crystal	symmetry	case	theory	result
Zn2Si2SbAs3	C2, #5	-	HSE	calculated direct gap Eg^dir 1.38 eV
Nb5AlSb2	I4/mcm	(100) surface	r2SCAN+rVV10	surface energy 2.04 J/m2
K2CuOsO6	I4/mmm, #139	-	r2SCAN+U	volumetric mass density 5.61 g/cm³
LiAlW2Si3N8	P63/mmc, #194	-	HSE	calculated bandgap 2.59 eV
ZnFeO2	Pmc21, #26	-	r2SCAN+U	net magnetic moment μ 0.00 μB per atom
BeGaB	F-43m	temperature: 300	HSE	c-axis lattice thermal conductivity at 300 K from the Boltzmann transport equation with HSE06 19.92 W/m-K
AgAuAs2Te2	P21, #4	-	r2SCAN+rVV10	mean atomic volume 25.2 Å3/atom
ZnGaAlSiN4	I-4, #82	temperature: 600, bands: hse06, doping: 21	r2SCAN's bands fitted to HSE06's (with spin-orbit coupling)	HSE06+SOC band gap of the bands used (negative for band overlap) 4.48 eV